First-principles data

- BaPd₂As₂ (barium palladium arsenide) in I4/mmm, #139: r²SCAN formation energy -0.84 eV per atom
- Ba5SnSbI3 in Cm: r2SCAN+rVV10 formation energy -1.53 eV per atom
- intermetallic Er₂Rh₃Zn in P-3m1, #164: r²SCAN formation energy -0.81 eV per atom
- SmAu4In2 in I4/mmm: r²SCAN formation energy -0.53 eV per atom
- Nb₅GaSb₂ (niobium gallium antimonide) in I4/mcm, #140: r²SCAN formation energy -0.39 eV per atom
- NaGdZnS₃ (sodium gadolinium zinc sulfide) in Cmcm, #63: PBE formation energy -1.43 eV per atom
- Ni₃In₂O₆ (nickel indium oxide) in C2/m, #12: r2SCAN+U formation energy -1.42 eV per atom
- Ba2CuTcO6 in Fm-3m: r²SCAN formation energy -2.10 eV per atom
- MgBeH₄ (magnesium beryllium hydride) in I-4, #82: HSE06 formation energy -0.13 eV per atom
- La3HfBi5 in P63/mcm: r2SCAN+rVV10 formation energy -0.99 eV per atom
- TlNbCl6 in C2/c: PBE formation energy -1.29 eV per atom
- Cs₂CrTiN₄ (cesium chromium titanium nitride) in F-43m, #216: r2SCAN+rVV10 formation energy -0.90 eV per atom
- ZrP2S6 in P42/m: r2SCAN+rVV10 formation energy -0.80 eV per atom
- La₂Mn₄Si₃H₂ in I4/mmm, #139: r²SCAN formation energy -0.54 eV per atom
- Li2MnSnSe4 in Pmn21: r2SCAN+rVV10 formation energy -0.95 eV per atom
- InHf2NbO8 in P1: r2SCANh formation energy -3.14 eV per atom